First-principles data

HISS run on hexagonal Ga2La (space group #191), [1-100] axis strained uniaxially by -2% (remark: without LO-TO splitting) finished: highest zone-center phonon frequency = 268 cm-1
PET-OMat-S (machine-learned potential) run on orthorhombic Ni2Co4Nb5Mo (space group #44) (remark: without LO-TO splitting) finished: highest zone-center phonon frequency = 266 cm-1